Computed values

When an ordered monolayer of the alkyne C6H10 (R-C≡CH → RCC* + ½ H2, R = butyl) on bare Au(111) surface is calculated with optB88-vdW on rev-vdW-DF2 geometries (remark: not checked against measurements; without the herringbone reconstruction; a small difference, which magnifies errors), the incremental reaction energy per added molecule (3.92 → 4.58 nm⁻², negative if exothermic) is 0.0 eV and the incremental reaction energy per added molecule (4.58 → 5.49 nm⁻², negative if exothermic) is 0.2 eV.
We ran PBE0-D3(BJ)//ωB97X-D3(BJ) on the gas-phase reaction between SiH3N(CH3)2 and GeH2 yielding the insertion product CH3N(CH3)SiH2GeH3 (remark: the same calculation in ωB97M-V missed its lab check on activation energies; part of the path wasn't followed, so the barrier may be higher) and found that its enthalpy of the singlet transition state relative to the separated reactants at 298 K is -74.7 kJ mol⁻¹.
When Ru(PhEt) adsorbed on Ru(10-15) precovered with 13.3 O per nm² (1.35 nm² cell, PhEt: ethylbenzene) is calculated with r²SCAN+rVV10//rev-vdW-DF2 (remark: the same calculation in rev-vdW-DF2 missed its lab check on clean surfaces; an adsorbate's ring lies on the surface, and has nearly left its metal; the search may have missed a lower arrangement of the layer; it binds differently on the clean surface), the change in adsorbate binding energy from the clean surface (positive = weakened, negative = strengthened) is 1.70 eV.
We ran optB86b-vdW on r²SCAN geometries on platinum substituting for titanium in TiB2 (P6/mmm) (remark: not checked against measurements; may not be converged with the cell's size) and found that its defect formation energy of dissolved Pt, chemical potentials fixed by bulk Pt and bulk Ti is 5.88 eV.
When an In atom (bonded to 7 O at 2.08 to 2.38 Å) in amorphous In-Ga oxide (In:Ga = 1:1) (defect-free, quenched sample 8) is calculated with HSE06 on r²SCAN geometries (remark: such values missed their lab check, which had only other elements; a learned potential made the glass), the quadrupole coupling constant C_Q of ¹¹⁵In is -168 MHz.
When the Rh(100)-mediated conversion of Rh(cyclo[C(CH2)CHCHCHCH])(1,3-CHD)* to Rh(1,3-CHD)* and cyclo[C(CH2)CHCHCHCH]* (chd: 1,3-cyclohexadiene) is calculated with RPBE//rev-vdW-DF2 (remark: an adsorbate's ring lies on the surface, and has nearly left its metal), the reaction barrier measured from the adsorbed reactant is 0.21 eV.
When Mg on Si's site next to S on C's site in 4H-SiC (P63mc) (4H polytype, charge +1, spin 1/2, on the quasi-cubic site of C and the quasi-cubic site of Si, about C1 symmetry, nucleus: C with 3 Si at 1.85 to 1.87 Å and 1 Mg at 2.10 Å, with the most spin) is calculated with DD-PBE0 on HSE06 geometries, the ¹³C Fermi contact term a is 34.0 MHz, the ¹³C anisotropic hyperfine parameter b (A∥ = a + 2b) is 39.6 MHz and the spin density integrated over the atom's Voronoi cell is 0.408 electrons.
When a C atom (in C5H7O2; bonded to O and 2 C; one of 2 alike) of reacted acetylacetone (enol) (split into C5H7O2 (on Hf) and H (on O)) on bare amorphous HfO2 substrate (surface coverage 0.84 nm⁻²) is calculated with r²SCAN ΔSCF on r²SCAN+rVV10 geometries (remark: its lab check passed, but had no case like this; one small patch, and a learned potential made the glass; other products may be lower; less sure, as electrons probably drifted into a level that the hole pulls down), the binding energy E_b of the carbon 1s level with respect to the vacuum level of the surface without adsorbates (calibrated to one measured line) is 293.02 eV.
We ran PBEsol on the band of the Si-O stretch of OH bonded to Si (mixed with the bend of OH bonded to Si; motion of the slab's own bonds; 5 modes per cell) at the reacting site before the step O-H* + Ru(EtCp)(dmpd) → O-Ru(dmpd)* + EtCpH (dmpd = 2,4-dimethylpentadienyl) on (101)-oriented alpha-cristobalite SiO2 with 4.9 Q3 Si-OH surface sites per nm² (cell covering 1.6 square nanometres) and found that its d_avg of the bonds involved in the stretching mode is 1.641 Å.
When an In atom (bonded to 5 O; 3.31 Å from the defect) at an O vacancy (charge 0; the missing O was bonded to 3 Ga; nearest metals Ga at 1.6 Å, Ga at 2.0 Å, Ga at 2.1 Å, In at 3.3 Å and Ga at 3.4 Å) in amorphous In-Ga mixed oxide with a molar In-to-Ga ratio of 1:2 is calculated with r2SCAN (remark: not checked against measurements; a learned potential made the glass; includes a lasting rearrangement of the glass; with the core hole its sign may differ), the ΔE_B(In 1s, initial state) with respect to the pristine-film In average is 0.38 eV and the initial-state In 1s core-level binding energy shift relative to the same atom in the defect-free structure is 0.14 eV.
We ran RPBE//rev-vdW-DF2 on the reaction Cu(hfac)(cod)* → Cu(CF3C(O)CC(CF3)O)(cod)* + H* on Al-terminated θ-CuAl2(001) precovered with 3.8 C2H5 per nm² (1.83 nm² cell, cod: 1,5-cyclooctadiene, hfac: hexafluoroacetylacetonate) (remark: the layer rearranges into a higher form than its reference, and a lower one may exist; an adsorbed state may be short-lived; it may split as it lands; the surface itself rearranges; the reactant is unbound in this method, so this means little) and found that its reaction barrier measured from the adsorbed reactant is 2.59 eV.
We ran r2SCAN on interstitial helium in zircon (ZrSiO4) (at the energy minimum of the migration path) (remark: not checked against measurements) and found that its relaxation volume in charge state 0 is 2.5 Å³.
When a surface Al atom (bonded to 5 O, and to O of the adsorbate; 1.9 Å below the adsorbate-free surface's top heavy atom) beside intact adsorbed Hf(OEt)4 on OH-terminated amorphous Al2O3 (7.2 OH nm⁻²) (surface coverage 0.45 nm⁻²) is calculated with PBEsol ΔSCF on r²SCAN+rVV10 geometries (remark: its lab check passed, but had no case like this; one small patch, and a learned potential made the glass; the surface is metastable, as it has a lower form; a bond of the surface opens), the XPS chemical shift of Al 2p3/2 from the substrate component is 0.16 eV.
When gaseous Nb(O)H(OiPr)2 (name: hydridodiisopropoxooxoniobium) is calculated with G0W0@ωB97X-D3(BJ)//ωB97X-D3(BJ) (remark: not checked against measurements), the electron binding energy of occupied level 7, numbered downward from the highest with degenerate levels taken together is 12.5 eV, the electron binding energy of occupied level 8, numbered downward from the highest with degenerate levels taken together is 13.1 eV, the electron binding energy of occupied level 9, numbered downward from the highest with degenerate levels taken together is 13.3 eV, the electron binding energy of occupied level 10, numbered downward from the highest with degenerate levels taken together is 13.3 eV, the electron binding energy of occupied level 11, numbered downward from the highest with degenerate levels taken together is 14.0 eV and the electron binding energy of occupied level 12, numbered downward from the highest with degenerate levels taken together is 14.1 eV.
We ran r²SCAN with half a core hole on an O atom (neighbours Ga at 1.79 Å (which has 4 O), Ga at 1.84 Å (4 O)) in glassy Ga2O3 (no defects, quench #6, broadening = 1 eV, energy calibrated to expt. ZnO peak) (remark: such values missed their lab check; a learned potential made the glass) and found that its onset energy of the oxygen K-edge NEXAFS spectrum at the 0.25 Mb level is 532.09 eV, its absorption-weighted mean photon energy ⟨E⟩ at the O K edge from 528 to 548 eV is 538.61 eV, its E_peak (O K-edge XAS, peak 1 of 3) is 535.2 eV, its absorption peak position E_peak at the O K edge (peak 2 of 3) is 536.9 eV and its oxygen K-edge NEXAFS peak position (3rd peak out of 3) is 539.0 eV.
When Pd2Al3 (P-3m1) (D5₁₃ lattice, pulled along [10-10], other five stress components held at zero) is calculated with RPBE, the true tensile stress at 1% strain is 1.53 GPa, the true tensile stress at 2.5% strain is 3.56 GPa, the true tensile stress at 5% strain is 6.39 GPa, the true tensile stress at 7.5% strain is 8.68 GPa, the true tensile stress at 10% strain is 10.3 GPa and the true tensile stress at 12.5% strain is 11.5 GPa.
When the reaction MoF6* + Si* → MoF5* + SiF* on Mo(321) precovered with 5.4 Si per nm² (1.11 nm² cell) is calculated with rev-vdW-DF2 (remark: the barrier may be too low, as DFT didn't follow the whole path; DFT didn't follow the whole path), the d(Mo–F) at the transition state for the bond being cleaved is 1.94 Å, the F–Si distance in the transition state, forming bond is 2.26 Å, the magnitude of the imaginary vibrational wavenumber at the saddle point, slab kept rigid is 99 cm^-1, the transition-state net Bader charge of the adsorbate is -1.53 e and the change in forward activation energy on including zero-point energy is -0.02 eV.
When a Hf atom (bonded to 5 O at 2.00 to 2.13 Å and 1 F at 2.35 Å; bonded to the added F; 3.3 Å into the amorphous HfO2 from the interface) at an O vacancy with added F (charge +1; 2.3 Å into the amorphous HfO2 from the interface) in a stack of a-HfO2-coated a-In2O3 is calculated with r²SCAN ΔSCF on HSE06 geometries (remark: atoms' shifts narrowly missed their lab check; one small model of the interface; the frozen core made Hf's shifts 21% too large in test molecules), the Hf 4f CLS vs. mean BE inside defect-free a-HfO2 is -0.02 eV.
When the polar Pca2₁ phase of Hf0.5Zr0.5O2 with 3.12 cat.% Ca and 6.25 cat.% Ta (0 GPa, Zr15Hf14Ta2CaO64 quasirandom supercell, single configuration) is calculated with PBEsol, the orientationally averaged static dielectric constant, clamped cell is 24.7, the static k value along the long a-axis at fixed strain is 21.8, the static relative permittivity ε_r along the b axis at constant strain is 27.4 and the ε_cc(0) at fixed strain, c being the polar axis is 24.9.
When the reactant complex of the gas-phase ligand exchange Co(acac)2 + BCl3 → Co(acac)Cl + BCl2OC(CH3)(CHC(CH3)(O)) (quartet; acac: acetylacetonate) is calculated with PW6B95-D3(BJ)//ωB97X-D3(BJ) (remark: not checked against measurements), the enthalpy relative to the separated reactants at 298 K is -25.3 kJ mol⁻¹.
We ran r²SCAN+rVV10//rev-vdW-DF2 on AlH3(N(CH3)3) adsorbed on Al-terminated Al3Ta(110) precovered with 5.7 I per nm² (1.4 nm² of surface per periodic cell) (remark: the same calculation in rev-vdW-DF2 missed its lab check on clean surfaces; the layer rearranges into a higher form than its reference, and a lower one may exist; an adsorbed state may be short-lived) and found that its ΔE_ads (negative for stable adsorption) is -1.77 eV.
We ran r²SCAN+rVV10//rev-vdW-DF2 on the reaction Al(C2H5)2(Cp)* → Al(C2H5)(Cp)* + C2H5* on Al/Cu-terminated η2-CuAl(001) (axes b < c < a) (remark: this method puts whole depositions too far uphill; an adsorbate's ring lies on the surface, and has nearly left its metal) and found that its ΔE_r (each adsorbed species calculated separately) is -0.08 eV.
We ran PBEsol on the band of the N-H stretch of weakly hydrogen-bonded NH bonded to Al and Hf (one mode per cell) at the reacting site before the step N-H* + N-Hf(NH2)3* → (N)2Hf(NH2)2* + NH3 (earlier: HfCl4 binds at N-H and loses Cl as HCl, then NH3 replaces the grafted group's Cl with NH2, releasing HCl (three times)) on NH2/H-terminated AlN(10-10) (one NH2 on each surface Al, one H on each surface N) (cell covering 0.9 square nanometres) (remark: not checked against measurements; another conformer than in r2SCAN+rVV10) and found that its IR intensity per cell with the field normal to the surface is 2.6 km/mol.
When Ba/Hf co-doped CaTiO3 perovskite (1 Ba replacing Ca and 1 Hf replacing Ti per 8 f.u.) (SQS, no configurational averaging, zero stress, space group: P1, pseudocubic axes: a ≤ b ≤ c) is calculated with PBEsol on r²SCAN+rVV10 geometries (remark: not checked against measurements), the mean Born effective charge Z*_aa of Ca is 2.53 e, the mean Born effective charge Z*_bb of Ca is 2.53 e, the mean Born effective charge Z*_cc of Ca is 2.53 e, the mean Born effective charge Z*_aa of Ba is 2.64 e, the mean Born effective charge Z*_bb of Ba is 2.85 e and the mean Born effective charge Z*_cc of Ba is 2.67 e.
When the band of the Zn-C stretch of CH2 bonded to C and Zn (one mode per cell) at the reacting site after the step ZnEt2 → ZnEt* + Et* on clean Ir(111) surface (cell covering 1.0 square nanometres) is calculated with r²SCAN+rVV10 (remark: not checked against measurements; noisy force constants; the product may have lower forms), the IR intensity per cell with the field normal to the surface is 3.1 km/mol.
When titanium substituting for zirconium paired with gallium substituting for zirconium in m-ZrO2 (charge 0, spin 1/2, about C1 symmetry, nucleus: Ga with 4 O at 1.90 to 1.99 Å, part of the defect, 2.61 Å from the atom with the most spin) is calculated with HSE06 (remark: a lower, rearranged state exists), the ⁶⁹Ga nuclear quadrupole coupling eQV_zz/h is 25.9 MHz, the η_Q is 0.36, the spin density integrated over the atom's Voronoi cell is -0.004 electrons, the s-orbital spin population in the atom's PAW sphere is -0.003 electrons, the site-projected net spin of p character (PAW sphere) is -0.004 electrons and the integrated d spin density inside the atomic PAW sphere is 0.001 electrons.
When an O vacancy (charge +2) in amorphous In-Ga-Zn oxide (In:Ga:Zn = 1:2:1) is calculated with r2SCAN (remark: not checked against measurements; a learned potential made the glass; without the cell's charged background, about 0.2 eV higher per unit of positive charge; with the core hole its sign may differ; some sites aren't minima in HSE06; some sites include a lasting rearrangement of the glass), the initial-state ΔE_B(O 1s) (mean for the defect's O neighbors within 4 Å, referenced to the same atoms in the defect-free cell, averaged over 34 sites) is 0.19 eV, the minimum over 34 defect sites of the mean initial-state O 1s core-level binding-energy shift of O atoms within 4 Å of the defect, relative to the same atoms without the defect is -0.02 eV and the highest of 34 per-site averages of the initial-state O 1s XPS binding energy shift for oxygen within 4 Å of the defect, with respect to the same atoms in its absence is 0.43 eV.
We ran ωB97M-V//r²SCAN+rVV10 on the reaction Sn* + CO(g) → Sn(CO)* at a top Sn atom (originally bonded to 5 O and 1 F) on fluorinated rutile SnO2 (110) facet with 9.3 × 10¹⁴ F atoms/cm² (simulation cell with a 1.29 nm² cross-section parallel to the surface) (remark: not checked against measurements; a state may be metastable; sensitive to the slab's thickness) and found that its ligand uptake energy (negative = exothermic) is 1.34 eV.
When Sn_4 on clean Ge(100)-p(2×2) with buckled dimers (lowest-energy geometry found, no chemical reaction with the support) is calculated with r²SCAN+rVV10 (remark: this method missed its lab check; the flat form isn't level), the cluster binding energy per atom vs. separated adatoms on the surface (positive = bound) is 0.38 eV, the energy to remove one atom from the cluster as an isolated adatom is 0.38 eV, the E_b/n relative to isolated gas-phase atoms (positive = bound) is 3.57 eV and the energy to split into supported clusters of 2 and 2 atoms is 0.16 eV.
When interstitial O near the interface of SiO2 on the polar faces of 4H-SiC (2.2 Å into the 4H-SiC from interface 2, the C face, (000-1), of 4H-SiC against SiO2, bonded to 3 Si at charge +2, bonded to 1 C + 2 Si at charge -2) is calculated with HSE06 (remark: one site in one model; a metastable level; involves a charge that breaks a bond of the interface's own; this method missed its lab check), the trap energy E_T − E_V for the -1/-2 transition, with respect to the a-SiO2 valence band is 5.34 eV and the energy from the -1/-2 transition level up to the amorphous SiO2 CBM is 2.13 eV.
We ran rev-vdW-DF2 on an ordered monolayer of the thiol C8H18S (R-SH → RS* + ½ H2, R = octyl) on bare TiN(100) (3.2 molecules per nm², 2 per cell) and found that its average number of bonds anchoring the adsorbate to the surface is 2 per molecule.
When interstitial gold in alpha-GaN (charge +1, atom: Ga with 3 N at 1.87 to 2.05 Å, 1 Au at 2.26 Å and 2 Ga at 2.53 Å, part of the defect) is calculated with r²SCAN ΔSCF (remark: such values missed their lab check, which had only other elements), the Ga 2p core-level shift relative to the perfect crystal is 1.19 eV, the initial-state Ga 2p binding-energy shift with respect to the pristine crystal is 1.52 eV and the final-state contribution to the Ga 2p core-level shift relative to the perfect crystal is -0.33 eV.